## gas-phase dissociative electron attachment e⁻ + RuCpMe(CO) → RuMe(CO)⁻ + Cp
PBE0-D3(BJ)//ωB97X-D3(BJ) results
remark: not checked against measurements; a ground state's spin is unsure
thermodynamic threshold energy at 0 K: 2.48 eV

## (CF₃)₂CFC(O)CF₂⁻ formation by electron attachment to gas-phase C₅F₁₀O with loss of a neutral fluorine atom, parent molecule: perfluoro(3-methyl-2-butanone)
r2SCAN-D4//ωB97X-D3(BJ) results
remark: not checked against measurements
thermodynamic threshold energy at 0 K: 2.11 eV

## gas-phase ion-pair formation e⁻ + nOctSH → CH2CH2CH2CH2CH2CH2SH⁻ (rearranged) + C2H5⁺ + e⁻, parent molecule: 1-octanethiol
ωB97M-V//ωB97X-D3(BJ) results
remark: not checked against measurements
thermodynamic threshold energy at 0 K: 9.17 eV

## gas-phase dissociative ionization e⁻ + AlMe2Cl → AlMe2 + Cl⁺ + 2 e⁻
PBE0-D3(BJ)//ωB97X-D3(BJ) results
remark: not checked against measurements
thermodynamic threshold energy at 0 K: 18.12 eV

## gas-phase dissociative electron attachment e⁻ + dmbd → CH3C(CH2)C(CH2)2⁻ + H, parent molecule: 2,3-dimethyl-1,3-butadiene
ωB97M-V//ωB97X-D3(BJ) results
remark: not checked against measurements
thermodynamic threshold energy at 0 K: 3.18 eV

## gas-phase dissociative electron attachment e⁻ + GaMe3(NMe3) → GaMe3⁻ + NMe3
PBE0-D3(BJ)//ωB97X-D3(BJ) results
remark: not checked against measurements
thermodynamic threshold energy at 0 K: 0.95 eV

## the gas-phase dissociative electron attachment e⁻ + YCl3(OH2) → YCl3⁻ + H2O
B2GP-PLYP-D3(BJ)//ωB97X-D3(BJ) results
remark: not checked against measurements
thermodynamic threshold energy at 0 K: -0.31 eV

## gas-phase ion-pair formation e⁻ + AsH2(OtBu) → AsH2⁻ + OtBu⁺ (rearranged) + e⁻
PBE0-D3(BJ)//ωB97X-D3(BJ) results
remark: not checked against measurements
thermodynamic threshold energy at 0 K: 7.41 eV

## dipolar dissociation (DD) channel e⁻ + ZrHF₃ → F⁻ + [ZrHF₂]⁺ + e⁻ (gas phase)
CCSD(T)//ωB97X-D3(BJ) results
remark: not checked against measurements
thermodynamic threshold energy at 0 K: 11.26 eV

## gas-phase dissociative electron attachment e⁻ + GaMe2(OCH2CF3) → GaMe2 + OCH2CF3⁻
B2GP-PLYP-D3(BJ)//ωB97X-D3(BJ) results
remark: not checked against measurements
thermodynamic threshold energy at 0 K: 1.90 eV

## the gas-phase dissociative electron attachment e⁻ + Ti(NMe2)2(OH)2 → Ti(NMe2)(OH)2 + NMe2⁻
PBE0-D3(BJ)//ωB97X-D3(BJ) results
remark: not checked against measurements
thermodynamic threshold energy at 0 K: 2.56 eV

## the gas-phase dissociative electron attachment e⁻ + Ta(CF3)Cl4 → Ta(CF3)Cl3⁻ + Cl
B2GP-PLYP-D3(BJ)//ωB97X-D3(BJ) results
remark: not checked against measurements
thermodynamic threshold energy at 0 K: 1.64 eV

## gas-phase dissociative ionization e⁻ + AlH2(NHMe) → AlH2⁺ + NHMe + 2 e⁻
B2GP-PLYP-D3(BJ)//ωB97X-D3(BJ) results
remark: not checked against measurements
thermodynamic threshold energy at 0 K: 11.39 eV

## the gas-phase dissociative electron attachment e⁻ + RuCpCl(CO) → RuCp(CO)⁻ + Cl
r2SCAN-D4//ωB97X-D3(BJ) results
remark: not checked against measurements
thermodynamic threshold energy at 0 K: 2.80 eV

## the gas-phase dissociative ionization e⁻ + B(tBu)Cl2 → B(tBu)Cl⁺ + Cl + 2 e⁻
ωB97M-V//ωB97X-D3(BJ) results
remark: not checked against measurements
thermodynamic threshold energy at 0 K: 11.57 eV

## gas-phase dissociative ionization e⁻ + C3H8 → nPr⁺ (rearranged) + H + 2 e⁻, parent molecule: propane
B2GP-PLYP-D3(BJ)//ωB97X-D3(BJ) results
remark: this method's mean absolute error is over its lab check's limit
thermodynamic threshold energy at 0 K: 11.39 eV

## gas-phase ion-pair formation e⁻ + Zn(OH)(acac) → Zn(acac)⁺ + OH⁻ + e⁻, acac: acetylacetonato
r2SCAN-D4//ωB97X-D3(BJ) results
remark: not checked against measurements
thermodynamic threshold energy at 0 K: 9.38 eV

## gas-phase dissociative electron attachment e⁻ + Ru(CO)4(NMe3) → Ru(CO)4⁻ + NMe3
PBE0-D3(BJ)//ωB97X-D3(BJ) results
remark: not checked against measurements
thermodynamic threshold energy at 0 K: -0.91 eV

## gas-phase dissociative ionization e⁻ + GeCpCl3 → GeCl3 + Cp⁺ + 2 e⁻
r2SCAN-D4//ωB97X-D3(BJ) results
remark: not checked against measurements
thermodynamic threshold energy at 0 K: 10.51 eV

## the gas-phase dissociative ionization e⁻ + SiCl2(NH2) → SiCl2 + NH2⁺ + 2 e⁻
B2GP-PLYP-D3(BJ)//ωB97X-D3(BJ) results
remark: not checked against measurements
thermodynamic threshold energy at 0 K: 13.85 eV

## gas-phase dissociative electron attachment e⁻ + TaCl(NMe2) → Ta(NMe2) + Cl⁻
CCSD(T)//ωB97X-D3(BJ) results
remark: not checked against measurements; a ground state's spin is unsure
thermodynamic threshold energy at 0 K: 1.49 eV

## Cl⁺ fragment ion production via e⁻ + AlHCl₂ → AlHCl + Cl⁺ + 2e⁻ in the gas phase
CCSD(T)//ωB97X-D3(BJ) results
remark: not checked against measurements
thermodynamic threshold energy at 0 K: 17.97 eV

## gas-phase reaction of Hf(NH₂) with a free electron to produce Hf and the NH₂⁻ anion
ωB97M-V//ωB97X-D3(BJ) results
remark: not checked against measurements; an atom's spin-orbit lowering may be too small
thermodynamic threshold energy at 0 K: 3.73 eV

## dissociative attachment process e + SbClBr₂ → Br⁻ + SbClBr in the gas phase
r2SCAN-D4//ωB97X-D3(BJ) results
remark: not checked against measurements
thermodynamic threshold energy at 0 K: -0.50 eV

## gas-phase dissociative ionization e⁻ + MoCp2Cl → MoCp2 + Cl⁺ + 2 e⁻
PBE0-D3(BJ)//ωB97X-D3(BJ) results
remark: not checked against measurements
thermodynamic threshold energy at 0 K: 16.43 eV

## gas-phase dissociative ionization e⁻ + TeMe(SH) → TeMe + SH⁺ + 2 e⁻
r2SCAN-D4//ωB97X-D3(BJ) results
remark: not checked against measurements
thermodynamic threshold energy at 0 K: 12.55 eV

## gas-phase dissociative ionization e⁻ + Si(CH2Ph)Cl3 → Si(CH2Ph)Cl2 + Cl⁺ + 2 e⁻
ωB97M-V//ωB97X-D3(BJ) results
remark: not checked against measurements
thermodynamic threshold energy at 0 K: 17.85 eV

## gas-phase dissociative electron attachment e⁻ + Bi(NMe2)2 → Bi(NMe2)⁻ + NMe2
B2GP-PLYP-D3(BJ)//ωB97X-D3(BJ) results
remark: not checked against measurements
thermodynamic threshold energy at 0 K: 0.45 eV

## gas-phase ion-pair formation e⁻ + GeMe3Cl → GeMe2Cl⁺ + CH3⁻ + e⁻
CCSD(T)//ωB97X-D3(BJ) results
remark: not checked against measurements
thermodynamic threshold energy at 0 K: 10.35 eV

## NCO⁻ formation from gaseous HNCO by electron-induced ion-pair dissociation with loss of H⁺, parent molecule: isocyanic acid
PBE0-D3(BJ)//ωB97X-D3(BJ) results
remark: not checked against measurements
thermodynamic threshold energy at 0 K: 14.88 eV

## the gas-phase ion-pair formation e⁻ + EtCOMe → CH3CH2C(O)CH2⁺ (rearranged) + H⁻ + e⁻, parent molecule: 2-butanone
ωB97M-V//ωB97X-D3(BJ) results
remark: not checked against measurements
thermodynamic threshold energy at 0 K: 9.92 eV

## the gas-phase ion-pair formation e⁻ + CF3OCF=CF2 → CF2CFO⁻ + CF3⁺ + e⁻, parent molecule: perfluoro(methyl vinyl ether)
B2GP-PLYP-D3(BJ)//ωB97X-D3(BJ) results
remark: not checked against measurements
thermodynamic threshold energy at 0 K: 9.25 eV